Ga3O6Ti (R3) was studied in RPBE (remark: doubtful: it includes the strain energy of another functional's geometry), where its formation energy per atom equals -1.80 eV per atom.